{"compound": "Fe3Co6Ni2Pd4", "space_group": "P1", "method": "EAM (force field)", "remark": "without LO-TO splitting", "highest-frequency Γ mode without LO–TO splitting [cm^-1]": 270}